DFT results

Calculations on YScIn$_{2}$N$_{4}$(110) (space group #99) (7.0 Å slab) with HSE12s yield a calculated band gap of 1.60 eV.
Calculations on a neutral missing platinum atom (v$_{\mathrm{Pt}}$) in IrCo$_{6}$Pt (space group #47) (32-atom simulation cell, with respect to the elemental phases) with r²SCAN (remark: doubtful: it includes the strain energy of another functional's geometry) yield an energy of formation of 1.20 eV.
Calculations on IrPd$_{5}$ (space group #38) with r²SCAN yield a volumetric mass density of 13.48 g/cm^3, a mean nearest-neighbor separation of 2.715 Å, a unit cell dimension a of 4.561 Å, a b lattice parameter of 2.749 Å, a c-axis lattice parameter of 14.23 Å and a mean Pd–neighbor distance (12 nearest neighbors) of 2.763 Å.
With PET-OMAD-S (machine-learned potential), we obtain for carbon incorporated on the phosphorus sublattice (C$_{\mathrm{P}}$) (9-fold site) in TiIrP (space group #157) (1-in-9 replacement) a ΔE$_{sub}$ of 3.08 eV.
With r²SCAN, we obtain for TaNb3Pt5 (space group Imm2) a formation energy from the elements of -0.55 eV/atom.
With HSE06, we obtain for In4AlAs2Sb3 (space group Imm2) a calculated lowest direct band-gap energy E$_{dir}$ of 0.456 eV.
With BEEF-vdW, we obtain for YFe$_{4}$Sn$_{6}$(001) (space group #121) (4.7 Å slab) an E$_{vac}$ − E$_{F}$ of 4.32 eV.
With r²SCAN, we obtain for Ba$_{2}$Cd(110) (space group #139) (11.9 Å slab) a mean nearest-neighbor separation of 3.512 Å, a slab thickness d between the centres of the outermost atoms of 9.060 Å and a closest atom–atom distance of 3.509 Å.
With BEEF-vdW, we obtain for TlCuTiSe3 (space group P21/m) an E$_{onset}$ (α = 10 μm⁻¹) of 1.170 eV, a reflectance at 589 nm of 40.62 %, a real refractive index (589 nm) of 3.487, an optical extinction coefficient at a wavelength of 589 nm of 1.832, a real refractive index (193 nm) of 1.410 and an optical extinction coefficient at a wavelength of 193 nm of 1.710.
With HSE06, we obtain for a neutral interstitial nitrogen atom (N$_{\mathrm{i}}$) in Y$_{3}$SeS$_{2}$ (space group #164) (24-atom simulation cell, with respect to the elemental phases) (remark: doubtful: it includes the strain energy of another functional's geometry) an energy of formation of -0.81 eV.
Calculations on CrAl$_{4}$ (space group #87) with GGA-PBEsol yield a lowest optical-branch frequency at the BZ center (negative for an imaginary mode) of 215.7 cm^-1.
Calculations on CaYO$_{2}$Cl (space group #12) with HISS yield a calculated band gap of 6.29 eV.
With optB86b-vdW, we obtain for CuAu-type LiBi(110) (11.8 Å slab) a density of states N(E) averaged over approximately E$_{F}$ ± 0.2 eV of 0.393 states/eV per atom.
With SevenNet-0 (machine-learned potential), we obtain for Zn$_{3}$S$_{2}$Se(10$\bar{1}$0) (space group #157) (5.8 Å slab) a specific surface energy of 0.36 J/m².
Calculations on a neutral interstitial boron atom (B$_{\mathrm{i}}$) in D019 Co$_{3}$Pt (24-atom simulation cell, with respect to the elemental phases) with GGA-PBEsol yield an energy of formation of 0.78 eV.
Calculations on Ce2GeBr2 (space group P-3m1) with HSE06+D3(BJ) yield a magnetization M of 0.40 μ_B/atom.
With HISS, we obtain for AuSn$_{5}$Sb$_{4}$(100) (space group #139) (8.5 Å slab) a calculated band gap of 0.00 eV.
With r²SCAN, we obtain for barium incorporated on the strontium sublattice (Ba$_{\mathrm{Sr}}$) in SrLaCu$_{2}$As$_{2}$ (space group #164) (1-in-4 replacement) a ΔE$_{sub}$ of 0.25 eV.
With PET-OMAD-S (machine-learned potential), we obtain for a neutral lanthanum antisite on the antimony site (La$_{\mathrm{Sb}}$) in La$_{4}$GaSb (space group #15) (24-atom simulation cell, with respect to the elemental phases) an energy of formation of 3.12 eV.
With optPBE-vdW, we obtain for copper incorporated on the manganese sublattice (Cu$_{\mathrm{Mn}}$) (4-fold site) in Mn$_{5}$NiS$_{8}$ (space group #119) (1-in-10 replacement) (remark: doubtful: it includes the strain energy of another functional's geometry) a ΔE$_{sub}$ of 0.14 eV.
With EAM (force field), we obtain for Ta2Mo5 (space group R-3m) a volume per atom of 16.2 A^3/atom.
With HISS, we obtain for NbRuIr$_{2}$ (space group #123) a density of states N(E) averaged over approximately E$_{F}$ ± 0.4 eV of 0.398 states/eV per atom.
With r²SCAN, we obtain for YOs$_{2}$Si$_{2}$(100) (space group #139) (8.2 Å slab) a mean nearest-neighbor separation of 2.507 Å, a slab thickness d between the centres of the outermost atoms of 6.362 Å and a closest atom–atom distance of 2.344 Å.
With HSE06, we obtain for a neutral Pt-on-Rh antisite (4-fold site) in Ca2Rh3PtSn4 (space group P-4m2) (30-atom cell) a density of states N(E) averaged over approximately E$_{F}$ ± 0.4 eV of 0.464 states/eV per atom.